First-principles data

Q: What does r²SCAN give for the recoil ejection of H from the surface of initially bare Si(100), with buckled dimers (p(2×2)), then modified (added HCl: 3.4 per nm²) (kick along the outward normal to the H atom, which has 1 H-Si bond to the surface and lies 0.52 Å below the highest atom, 1.18 nm² cell at 0 K) (remark: Bader's method divides the host's own bonds unreliably)?
A: The average QTAIM charge of the Si atoms directly bonded to it before the impulse is 0.61 e.